{"formula": "Al5GaN6", "sg": "P3m1, No. 156", "case": "neutral aluminum vacancy (site 1 of 5), supercell size: 48 atoms, reference: pure elements", "xc": "PBEsol", "defect formation energy [eV]": 9.26}
{"formula": "AlNbRu2", "sg": "Fm-3m, No. 225", "case": "neutral aluminum-on-ruthenium antisite defect, supercell size: 32 atoms, reference: pure elements", "xc": "PET-MAD-S 1.6 (machine-learned potential)", "defect formation energy [eV]": 1.31}
{"formula": "Ti2S3Se", "sg": "P3m1", "case": "neutral S vacancy (site 3 of 3), 24-atom cell, from the pure elements", "xc": "r²SCAN+D3(BJ)", "defect formation energy [eV]": 3.19}
{"formula": "B2NP", "sg": "P3m1", "case": "neutral P-on-N antisite, 36-atom cell, from the pure elements", "xc": "PBEsol", "remark": "doubtful: it includes the strain energy of another functional's geometry", "defect formation energy [eV]": 0.76}
{"formula": "2H-MoTe2", "case": "neutral molybdenum-on-tellurium antisite defect, +2% biaxial (0001) strain, 24-atom supercell, Te-rich conditions", "xc": "rev-vdW-DF2", "defect formation energy [eV]": 4.96}
{"formula": "Ge6Mo2W", "sg": "C2/m, No. 12", "case": "neutral molybdenum-on-germanium antisite defect (next to 5 Ge and 5 Mo), supercell size: 27 atoms, reference: pure elements", "xc": "PET-OMAD-S (machine-learned potential)", "defect formation energy [eV]": 1.97}
{"formula": "tetragonal spinel LiNbO4Zn", "case": "neutral interstitial oxygen, supercell size: 28 atoms, reference: pure elements", "xc": "MACE-MPA-0+D3(BJ) (machine-learned potential)", "defect formation energy [eV]": 1.18}
{"formula": "GaAlAs2", "sg": "P3m1", "case": "neutral Al vacancy (site 1 of 4), 48-atom cell, from the pure elements", "xc": "PBEsol", "remark": "doubtful", "defect formation energy [eV]": 3.79}